First-principles data

[r2SCAN] ordered YAs0.5Sb0.5 (space group P4/mmm): volume = 27.4 Å³/atom
[PBEsol] Y2Ta2Rh3 (space group R-3m): volume = 20.2 Å³/atom
[r2SCAN] ZrNb3N4 (space group Pm-3m): volume = 11.1 Å³/atom
[MS-PBEl] Ca3Ga4Al2 (space group C2/m): volume = 22.9 Å³/atom
[PBEsol] V4MnMo3 (space group P4/mmm), P4/mmm configuration, 50% heteroatomic pairs: volume = 13.4 Å³/atom
[PBEsol] GdNi2P2 (space group I4/mmm): volume = 13.8 Å³/atom
[HSE06] Rb4NaInLi2Te4 (space group I-42m): volume = 37.0 Å³/atom
[r²SCAN+rVV10] GeGa4STe6 (space group P-3m1): volume = 26.1 Å³/atom